Simulation summary

Task: estimate the r2SCAN + T-matrix and Boltzmann transport result for gold in an interstitial position in zincblende GeSi (modeled as ordered, q = +1 defects at 1E20/cm³, no phonon scattering by electrons or holes) (remark: this method missed its lab check on dopants that give free carriers; the real, disordered material conducts heat much less well; rough, as an atom is too loosely held to be harmonic).
Answer: mean phonon-defect scattering rate (0.5 THz) 0.11 ns⁻¹, mean phonon-defect scattering rate (1 THz) 120 ns⁻¹, mean phonon-defect scattering rate (1.5 THz) 62 ns⁻¹, mean phonon-defect scattering rate (2 THz) 120 ns⁻¹, mean phonon-defect scattering rate (3 THz) 89 ns⁻¹ and mean phonon-defect scattering rate (4 THz) 100 ns⁻¹

Q: What does hybrid DFT (HSE06) give for Pd_i migration in wurtzite zinc oxide (path: the lowest for long-range travel within one plane, charge +1) (remark: not checked against measurements)?
A: The migration barrier is 0.48 eV.

Task: estimate the r2SCAN + T-matrix and Boltzmann transport result for erbium on the gallium site in zincblende gallium antimonide (neutral charge state, relaxed off-site Er, interstitial-vacancy-like configuration) (remark: this method missed its lab check).
Answer: threshold defect concentration (lowering the lattice thermal conductivity at 300 K by 10%) 1.2e+18 cm⁻³ and threshold defect concentration (lowering the lattice thermal conductivity at 300 K by 50%) 2.4e+19 cm⁻³

Task: estimate the DFT (r2SCAN) result for Mg on Al's site next to Sr on La's site in rhombohedral LaAlO3 [R-3c] (charge 0) (remark: such values missed their lab check).
Answer: initial-state O 1s binding-energy shift from the perfect crystal (one atom 1.6 Å from the defect's centre) -0.30 eV, initial-state O 1s binding-energy shift from the perfect crystal (one atom 1.8 Å from the defect's centre) -0.34 eV, initial-state O 1s binding-energy shift from the perfect crystal (one atom 1.9 Å from the defect's centre) 3.20 eV, initial-state O 1s binding-energy shift from the perfect crystal (one atom 3.1 Å from the defect's centre, the 3rd highest in value of 3 sorts there) -0.28 eV, initial-state O 1s binding-energy shift from the perfect crystal (one atom 3.1 Å from the defect's centre, the 2nd highest in value of 3 sorts there) -0.15 eV and initial-state O 1s binding-energy shift from the perfect crystal (one atom 3.1 Å from the defect's centre, the highest in value of 3 sorts there) -0.09 eV

Task: estimate the DFT (r2SCAN) result for niobium on the zirconium site adjacent to magnesium on the zirconium site in monoclinic zirconium dioxide (charge -1, atom: Mg with 7 O at 2.08 to 2.48 Å, part of the defect).
Answer: Bader charge of Mg (ground state) 1.72 e

Task: estimate the hybrid DFT (HSE06) result for F on C's site next to Ge on Si's site in 4H-SiC [P63mc] (4H polytype, charge 0, spin 1/2, on the hexagonal site of Si and the quasi-cubic site of C, about C1 symmetry, nucleus: Si with 4 C at 1.86 to 1.89 Å, 3.33 Å from the atom with the most spin) (remark: the isotropic part lacks core polarization).
Answer: isotropic ²⁹Si hyperfine coupling a -43.5 MHz and axial ²⁹Si hyperfine coupling b (A∥ = a + 2b) -3.59 MHz

Q: What does hybrid DFT (HSE06) give for lithium on the magnesium site adjacent to aluminum on the magnesium site in B1 magnesium oxide (ground-state configuration in each charge state) (remark: not checked against measurements)?
A: The change in formation energy at a hydrostatic volume change of -1.5% (charge 0) is -78 meV, the change in formation energy at a hydrostatic volume change of +1.5% (charge 0) is 73 meV, the change in formation energy at -2% biaxial strain in the (001) plane in the most favourable orientation (charge 0) is -184 meV, the change in formation energy at +2% biaxial strain in the (001) plane in the most favourable orientation (charge 0) is 101 meV, the change in formation energy at -1% strain under uniaxial stress along [110] in the most favourable orientation (charge 0) is -44 meV and the change in formation energy at +1% strain under uniaxial stress along [110] in the most favourable orientation (charge 0) is 27 meV.

Task: estimate the DFT (r2SCAN) result for C on O's site next to C on Si's site in alpha-quartz SiO2 [P3221] (in its lowest form at each charge) (remark: not checked against measurements).
Answer: relaxation volume (charge +2, Fermi level at the valence band top) -24.2 Å³, relaxation volume (charge +2, Fermi level at the conduction band bottom) 5.6 Å³, slope of the formation energy with tensile biaxial strain in the (001) plane (charge +2, Fermi level at the valence band top) 199 meV/%, slope of the formation energy with tensile strain under uniaxial stress along [100] (charge +2, Fermi level at the valence band top, minimum over orientations) 35 meV/% and slope of the formation energy with tensile strain under uniaxial stress along [100] (charge +2, Fermi level at the valence band top, maximum over orientations) 149 meV/%

Task: estimate the r2SCAN on HSE06 geometries result for yttrium on the aluminum site adjacent to yttrium on the aluminum site in α-aluminum oxide [R-3c] (charge +2, spin 1, about C1 symmetry, nucleus: Y with 8 O at 2.07 to 2.99 Å, part of the defect, 4.27 Å from the atom with the most spin) (remark: the isotropic part lacks core polarization).
Answer: isotropic ⁸⁹Y hyperfine coupling a -10.1 MHz and axial ⁸⁹Y hyperfine coupling b (A∥ = a + 2b) -2.22 MHz

Q: What does DD-PBE0 on HSE06 geometries give for tantalum on the titanium site in rutile (titanium dioxide) (charge 0, spin 1/2, about C2v symmetry, nucleus: Ti with 6 O at 2.00 to 2.03 Å, with the most spin) (remark: hardly checked against measurements for such a metal; the defect's images may have set the spin's place; much of the isotropic part may be the PAW potential's error; the orbital term is left out, and may be large)?
A: The isotropic ⁴⁷Ti hyperfine coupling a is 21.2 MHz.

Task: estimate the r2SCAN molecular dynamics result for the recoil ejection of Ir from the surface of clean Ir(111) surface (outermost iridium atom, bonded to 9 Ir neighbors in the surface, launched outward along the normal with 9.783 eV, 0.76 nm² surface cell at 0 K, one trajectory).
Answer: kinetic energy of the Ir along the normal (at 190.19 fs) 0.80 eV and kinetic energy of the Ir along the normal (at 250.19 fs) 0.52 eV

Q: What does DD-PBE0 on HSE06 geometries give for silicon on the boron site adjacent to silicon on the boron site in cubic boron nitride (BN) [F-43m] (charge +1, spin 1/2, about C2v symmetry, nucleus: N with 4 B at 1.57 to 1.58 Å, 2.93 Å from the atom with the most spin)?
A: The isotropic ¹⁴N hyperfine coupling a is 8.60 MHz, the axial ¹⁴N hyperfine coupling b (A∥ = a + 2b) is 0.76 MHz, the quadrupole coupling eQVzz/h of ¹⁴N is 0.43 MHz and the net spin on the atom (in its Voronoi cell) is 0.018 electrons.

Q: What does DFT (r2SCAN) give for an In atom (with a share of the trapped electrons; neighbours O at 2.08 and 2.13 Å; nearest metal Zn at 2.86 Å; 3.28 Å from the defect) at interstitial H (charge -1; as a hydroxyl; nearest metals Ga at 2.5 Å, Zn at 2.6 Å, Zn at 2.6 Å, Zn at 2.9 Å and Ga at 2.9 Å) in amorphous oxide with a metal composition of In:Ga:Zn = 1:1:4 (remark: not checked against measurements; a learned potential made the glass; it may ionize in a larger cell; metals trap two of the electrons, and in HSE06 such forms are almost never as stable as charge +1; without the cell's charged background, about 0.2 eV higher per unit of positive charge; with the core hole its sign may differ)?
A: The initial-state In 1s binding-energy shift (relative to its element's mean in the defect-free film) is -0.06 eV and the initial-state In 1s binding-energy shift (relative to the same atom without the defect) is -0.11 eV.

Task: estimate the r2SCAN-D4/SMD//B3LYP-D4 with 12 explicit outer waters result for [In(C2H8N2)2(H2O)2]³⁺(aq) + C2H8N2(aq) ⇌ [In(C2H8N2)3]³⁺(aq) + 2 H2O (ligand, in any protonation state: ethylenediamine) (remark: the same calculation in ωB97M-V/SMD missed its lab check; the method's mean absolute error on like measurements is 2.9 log units; a structure keeps a stray imaginary mode).
Answer: log10 of the binding constant at 25 °C 4.8

Q: What does rev-vdW-DF2 give for conversion of the ring species cyclo[CH2CH2CH2CH2CH2CH2CH2CH]* to cyclo[CH2CH2CH2CH2CH2CH2CHCH]* with release of H* onto Rh(100)?
A: The C-H distance in the transition state (breaking bond) is 1.43 Å, the magnitude of the transition state's imaginary frequency (rigid slab) is 426 cm-1, the net Bader charge on the adsorbate in the transition state is 0.01 e and the zero-point correction to the forward barrier is -0.07 eV.

Q: What does HSE06-D3(BJ)//r2SCAN+rVV10 with a ωB97M-V cluster correction give for the etch step (*Si)2(*SiH)Si(NH2) + HCl(g) → (*Si)2(*SiH)SiCl + NH3(g) (HCl replacing NH2) on (100) face of silicon in the 2×1 reconstruction, with each dimer passivated by one NH2 and one H and NH2 confined to one side of the row (1.18 nm² slab model) (remark: r2SCAN+rVV10 missed its lab check on barriers; a higher saddle may lie on the way; a proton is already shared or passed in the adsorbed state; the saddle covers only a later part of the step)?
A: The activation barrier (from the adsorbed state) is 0.32 eV.

Task: estimate the r2SCAN with HSE06 band edges result for cobalt in an interstitial position in cubic Mg1 Se4 Zn3 [P-43m] (ordered alloy, at the chemical-potential limit that minimizes the defect formation energy, μ_Co = 0 eV referenced to the element) (remark: a lower state may be missing; an unsure finite-size correction; not checked against measurements).
Answer: formation energy with Fermi level at valence band top (charge +3) 0.37 eV

Q: What does DFT (LDA) give for wurtzite AlN co-doped with 25% Mg and 25% Hf on the cation sublattice, with the dopants filling adjacent basal planes one after another (unstrained Al24Mg12Hf12N48 supercell)?
A: The longitudinal sound speed along c at open circuit is 6.86 km/s.

Q: What does optB88-vdW//rev-vdW-DF2 give for Mo(CH2CHCHCH2)3 adsorbed on CH2CHCHCH2-precovered Mo(110) with 1.7 CH2CHCHCH2 per nm² (lateral cell area: 1.75 nm²) (remark: the same calculation in rev-vdW-DF2 missed its lab check on clean surfaces; an adsorbed state may be short-lived)?
A: The change in adsorption energy from the clean surface (positive if weaker) is 2.52 eV.

Q: What does DFT (r2SCAN) give for a Ga atom (bonded to 4 O; 3.61 Å from the defect) at an O vacancy (charge +2; the missing O was bonded to 3 Ga; nearest metals Ga at 1.9 Å, Ga at 2.6 Å, Ga at 2.8 Å, Ga at 3.0 Å and Ga at 3.0 Å) in amorphous Ga-Zn mixed oxide with a molar Ga-to-Zn ratio of 5:1 (remark: such values missed their lab check; a learned potential made the glass; includes a lasting rearrangement of the glass)?
A: The quadrupole coupling C_Q of ⁷¹Ga is 18.3 MHz and the field-gradient asymmetry η is 0.86.

Q: What does hybrid DFT (HSE06) give for interstitial O near the SiO2/Si(001) interface (0.4 Å from interface 1 into the Si, q = +2: bonded to 2 Si, q = -2: bonded to 2 Si) (remark: one site in one model; the defect moves or rebonds away from this site)?
A: The net spin moment (charge state 0) is 0.00 μB, the length of the O atom's shortest bond, to Si (charge state 0) is 1.617 Å and the intrinsic atomic orbital (IAO) charge of the O atom (charge state 0) is -0.89 e.

Task: estimate the LAK on r2SCAN geometries result for an In atom (neighbours O at 2.09, 2.12, 2.14 and 2.20 Å; nearest metal Zn at 3.14 Å; 1.98 Å from the defect) at an O vacancy holding one H (charge 0; as H on metal; the missing O was bonded to 2 In and 1 Zn; nearest metals In at 2.0 Å, In at 2.0 Å, Zn at 2.2 Å, Ga at 2.9 Å and Ga at 3.0 Å) in amorphous InGaZnO4 (remark: not checked against measurements; a learned potential made the glass; it may ionize in a larger cell; the isotropic part lacks core polarization; this form is never the stable one in HSE06).
Answer: isotropic ¹¹⁵In hyperfine coupling 1339 MHz, principal ¹¹⁵In hyperfine value (smallest in size) 1293 MHz, principal ¹¹⁵In hyperfine value (middle in size) 1298 MHz and principal ¹¹⁵In hyperfine value (largest in size) 1425 MHz

Q: What does DFT (r2SCAN) give for an In atom (bonded to 6 O; 3.80 Å from the defect) at an O vacancy holding two H (charge +2; as one H on metal and a hydroxyl; the missing O was bonded to 2 In and 1 Ga; nearest metals In at 2.0 Å, In at 2.1 Å, Ga at 2.8 Å, Ga at 3.0 Å and Ga at 3.4 Å) in amorphous oxide with a metal composition of In:Ga:Zn = 3:2:1 (remark: such values missed their lab check, which had only other elements; a learned potential made the glass)?
A: The quadrupole coupling C_Q of ¹¹⁵In is -126 MHz and the field-gradient asymmetry η is 0.22.

Task: estimate the PBEsol on rescaled r2SCAN geometries result for a pair of substitutional copper atoms on the Al sublattice of cubic aluminum (Al) [Fm-3m] (108-site supercell, pair separation 4.01 Å, lattice-site separation 3.99 Å, 4 common host neighbors) (remark: the same calculation in r2SCAN missed its lab check on indium's pairs in Cu and Ag; may not be converged with the k-mesh).
Answer: binding energy (positive if they attract) 0.012 eV